Computed values

formula; method; minimum adsorbate–surface C–Rh distance [Å]; minimum adsorbate–surface O–Rh distance [Å]; largest C-C bond length inside the adsorbate [Å]; longest C-O bond length in the adsorbate [Å]
CH2C(O)CHC(CH2)O adsorbed on Rh(111); rev-vdW-DF2; 2.12; 2.06; 1.47; 1.32